DFT (PBEsol) run on FeAs4 (C2/c, No. 15) finished: ΔEf = -0.13 eV per atom
DFT (PBEsol) run on cuprite (Cu2O), (111)-oriented surface, 9.8 Å thick film finished: calculated energy band gap = 0.58 eV [observed: bulk Cu2O (cuprite, Pn-3m): band gap 2.0 eV]
r²SCAN+D3(BJ) run on HfTiS2Se2 (Pm), neutral Se-on-S antisite (next to 2 Hf and 1 Ti), 24-atom cell finished: average outward displacement of the defect's nearest neighbors = 0.027 angstrom, maximum host-atom displacement Δr_max = 0.036 angstrom
DFT (r2SCAN) run on TiNbAl6 (C2/m, No. 12), neutral H interstitial, 24-atom supercell finished: maximum host-atom displacement Δr_max = 0.069 angstrom
DFT (PBEsol) run on InGa4N5 (C2/m) finished: mean atomic volume = 10.0 A^3/atom
r²SCAN+rVV10 run on ordered W0.5Mo0.5O3 (Pm, No. 6) (remark: doubtful) finished: harmonic average of the effective mass of holes over crystal directions = 1.721 m0
SevenNet-l3i5 (machine-learned potential) run on γ-SnF2, (001)-oriented surface, 10.2 Å thick film finished: surface energy = 0.15 J/m2
DFT (PBEsol) run on GeSi2N4 (P21/m), neutral N vacancy (site 2 of 4), 28-atom cell finished: average outward displacement of the defect's nearest neighbors = -0.110 angstrom, maximum host-atom displacement Δr_max = 0.232 angstrom